formula  symmetry  theory  lowest optical phonon at the zone centre (negative if imaginary) [cm⁻¹]
Si₃C₂Sn  #156  MACE-MPA-0 (machine-learned potential)  51.88